DFT results

Calculations on a (110) slab of ordered W<sub>0.5</sub>Mo<sub>0.5</sub> in Cmme (thickness t = 6.4 Å) with PBEsol yield an electronic density of states near the Fermi level (within about 0.2 eV) of 1.047 states/eV per atom.
With r2SCAN+D3(BJ), we obtain for a neutral vacant Ga site (Va<sub>Ga</sub>) (site 1 of 4) in InGa<sub>2</sub>Se<sub>3</sub> in P3m1 (relative to the pure elements, supercell of 36 atoms) (remark: doubtful: it includes the strain energy of another functional's geometry) a formation enthalpy of 3.07 eV.
Calculations on a (11-20) slab of ZrTiCS in R3m (thickness t = 8.4 Å) with RPBE yield a workfunction of 3.26 eV.
With PW91, we obtain for a slab cut parallel to the (001) plane of Sc<sub>2</sub>InN<sub>3</sub> (t<sub>film</sub> ≈ 10 Å, surface ∥ parent {110}_cubic) a CBM depth below vacuum of 3.12 eV.
Calculations on Sn substituting for As in InGaAsSb in R3m (under +1.5% of biaxial strain in the (0001) plane (on the ordered crystal's own axes), 1 in 7) with PBEsol (remark: doubtful: it includes the strain energy of another functional's geometry) yield a ΔE<sub>sub</sub> of 0.31 eV.
With HSE06@PBE, we obtain for a two-dimensional crystal of ordered GaSe<sub>0.5</sub>S<sub>0.5</sub> in P3m1 (3 ML) a theoretical band gap of 2.31 eV.
With rigid-ion Morse (force field), we obtain for BaSrSnTiO<sub>6</sub> in F-43m a Θ<sub>D</sub> (elastic) of 537.4 K.
Calculations on the (11-20) surface of LiRh in P-6m2 (3.9 Å film) with PBE (remark: doubtful) yield an electronic density of states near the Fermi level (within about 0.2 eV) of 1.234 states/eV per atom.
Calculations on a two-dimensional crystal of Pb<sub>3</sub>SnO<sub>4</sub> in Pm (2 ML) with PBE+D3(BJ) yield a ⟨d<sub>NN</sub>⟩ of 2.205 Å, a thickness d from the bottommost to the topmost atom of 8.648 Å and a mean interlayer d-spacing of 5.883 Å.
Calculations on substitutional Sb on the Te site (Sb<sub>Te</sub>) (next to 3 Mo) in TiMoTe<sub>4</sub> in P-6m2 (dopant: Sb, 25%) with vdW-DF-C09 yield an electronic density of states near the Fermi level (within about 0.4 eV) of 0.800 states/eV per atom.
Calculations on a neutral C antisite on the N site (C<sub>N</sub>) in Nb<sub>2</sub>CN in Pmm2 (cell size N<sub>atoms</sub> = 32) with AM05 yield an electronic density of states near the Fermi level (within about 0.4 eV) of 0.541 states/eV per atom.
With PBEsol, we obtain for a sheet of Hf4Se3S5 a ⟨d<sub>NN</sub>⟩ of 2.560 Å, a thickness d from the bottommost to the topmost atom of 3.247 Å, a length of lattice vector a of 7.276 Å, a b of 12.60 Å, a mean separation ⟨d⟩ between selenium and its 3 closest neighbors of 2.658 Å and a mean separation ⟨d⟩ between sulfur and its 3 closest neighbors of 2.533 Å.
Calculations on a neutral vacant In site (Va<sub>In</sub>) in RbAu<sub>4</sub>In<sub>2</sub> in I4/mcm (cell size N<sub>atoms</sub> = 28) with r2SCAN yield an electronic density of states near the Fermi level (within about 0.4 eV) of 0.301 states/eV per atom.
Calculations on HfZr in P-6m2 with PBEsol yield an electronic density of states near the Fermi level (within about 0.2 eV) of 0.925 states/eV per atom and an average v<sub>F</sub> of 3.109 10⁵ m/s.
With PBEsol, we obtain for a (110) slab of ordered In<sub>0.5</sub>Al<sub>0.5</sub>N in I-42d (thickness t = 6.7 Å) (remark: doubtful: it includes the strain energy of another functional's geometry) an E<sub>surf</sub> of 1.88 J/m2.
With MACE-MPA-0 (machine-learned potential), we obtain for MnFe<sub>2</sub>Ni<sub>3</sub> in Pmmm an incompressibility of 159 GPa.